Re adsorbed on free-standing single-layer 2H-MoS₂ by rev-vdW-DF2 (remark: the same atoms are lower as another defect; not checked against measurements) => formation energy when neutral (from hcp Re) 5.72 eV
Sn on B's site beside O on N's site in free-standing monolayer h-BN by rev-vdW-DF2 (remark: depends on the cell's size; not checked against measurements) => formation energy when neutral (from α-Sn, O2 gas, α-B and N2 gas) 2.01 eV